| Compound | Symmetry | Theory | Remark | Formation enthalpy [eV atom⁻¹] |
|---|---|---|---|---|
| SiGe3 | P3m1 | SCAN | doubtful: it includes the strain energy of another functional's geometry | 0.04 |
| Co3NiGeSi3 | Pm | LDA | doubtful: it includes the strain energy of another functional's geometry | -0.56 |
| AuCu2Ti | F-43m | rVV10 | - | -0.14 |
| intermetallic SrGa2Sn2 | Imm2 | r²SCAN | doubtful: it includes the strain energy of another functional's geometry | -0.30 |
| lead tin sulfide (PbSn3S4) | R-3m | PBE | - | -0.44 |
| intermetallic CoAgCu2 | P2/m | PBE | - | 0.27 |
| Ge3SSeTe | Imm2 | revPBE | - | -0.20 |
| Li2AuSb | F-43m | PET-MAD-S 1.6 (machine-learned potential) | - | -0.58 |
| In2SbP | P4mm | r²SCAN+rVV10 | - | 0.05 |
| Hf6CN3 | Pm | r²SCAN | - | -1.52 |
| intermetallic Fe3IrPt3Ni | P2/m | MACE-MPA-0 (machine-learned potential) | - | -0.09 |
| LiNbO3-type ZnGeO3 | - | MACE-MPA-0 (machine-learned potential) | - | -1.63 |
| In2GaAs3 | I-4m2 | PBEsol+D3 | - | -0.23 |
| intermetallic ReNi4 | I4/m | PBEsol | - | -0.08 |
| intermetallic RuNiSn8 | I-4c2 | rev-vdW-DF2 | - | -0.13 |
| Cd2Sn2S2TeSe | Pmm2 | PBE | - | -0.37 |
| cesium lithium niobium oxide (CsLiNb2O6) | R32 | PBE | doubtful: it includes the strain energy of another functional's geometry | -2.25 |
| copper gallium oxide (CuGaO2) | Pna2_1 | MACE-MPA-0 (machine-learned potential) | - | -1.32 |
| intermetallic CoFe | C2/m | SevenNet-0 (machine-learned potential) | - | -0.05 |
| Rb4SeS4 | P-43m | LDA | doubtful: it includes the strain energy of another functional's geometry | -0.84 |
| Ge3P4 | P31c | LDA | doubtful: it includes the strain energy of another functional's geometry | 0.16 |
| SrMnS3 | P63mc | PBEsol | doubtful: it includes the strain energy of another functional's geometry | -1.14 |
| HfNiSi2 | Pmn21 | r²SCAN | doubtful: it includes the strain energy of another functional's geometry | -0.56 |
| niobium selenide (Nb4Se3) | R-3m | rev-vdW-DF2 | - | -0.27 |